Simulation summary

[PBE+D3] BN, 2D sheet: calculated widest gap near the Fermi level = 4.582 eV, calculated gap between filled and empty levels = 4.582 eV
[PBE] Si3CGe2 (#44), (100) face, 3.6 Å slab: calculated band gap = 0.8 eV
[PBE] Mg17La2 (P63/mmc): lattice constant a = 10.36 Å, lattice constant c = 10.15 Å [experimental value: a = 10.359, c = 10.24 Å (Th2Ni17 type)]
[LDA] trigonal BaSi2, (11-20) face, 4.1 Å slab (remark: doubtful: it includes the strain energy of another functional's geometry): surface energy = 0.8 J/m2
[PBE+D3] InGaBP3 (#156), (11-20) face, 7.5 Å slab: electron affinity = 4.2 eV
[r2SCAN+rVV10] LuRu2Si2 (#139), Ni replacing Si, sublattice concentration 1/10: density of states within about 0.4 eV of the Fermi level = 0.550 states/eV per atom
[PBEsol] Co2Ni3Cu (#8) (remark: doubtful: it includes the strain energy of another functional's geometry): energy of mixing from Co5Cu and Ni5Cu in the Cm structure = -19.03 meV/atom
[PW91] GeSi3O8 (C2): calculated widest gap near the Fermi level = 4.913 eV, calculated gap between filled and empty levels = 4.913 eV